Calculated properties

With PBEsol on HSE06 geometries, we obtain for N_O-F_O in m-zirconium dioxide (charge -1, spin 1/2, on the O site with 4 Zr at a mean 2.21 Å and the O site with 3 Zr at a mean 2.09 Å, about C1 symmetry, nucleus: Zr with 6 O at 2.10 to 2.30 Å and 1 F at 2.18 Å, with the most spin) (remark: hardly checked against measurements for such a metal; much of the isotropic part may be the PAW potential's error; the isotropic part is numerically unsure by about 3 MHz; the orbital term is left out, and may be large; the isotropic part lacks core polarization) an isotropic ⁹¹Zr HFCC of 30.3 MHz.